Calculated properties

Calculations on hcp Y in P63/mmc (+1.5% biaxial strain in the (0001) plane, other dimensions held) with PET-OMat-S (machine-learned potential) yield a lowest zone-center optical phonon frequency (negative if imaginary) of 80.76 cm^-1. Calculations on YTl in R-3m with DFT (PBEsol) yield a density of states N(E) averaged over approximately EF ± 0.4 eV of 0.668 states/eV per atom, a Hill-averaged shear modulus GH of 21.90 GPa, a polycrystalline Young's modulus (Hill) of 59.00 GPa, an elastic stiffness c11 of 106.7 GPa, an elastic stiffness c12 of 49.50 GPa and an elastic stiffness c13 of 37.59 GPa.